First-principles data

Task: estimate the r²SCAN result for S replacing Si at the (114)[11̄0] STGB in C11b MoSi₂ (0.81 nm² per solute atom) (remark: not checked against measurements; the fracture surfaces are metastable; the host has moments that may be an artifact).
Answer: free-surface segregation energy from a substitutional site in bulk MoSi2 (negative if bound) (solute at its most stable site on either fracture surface) -3.17 eV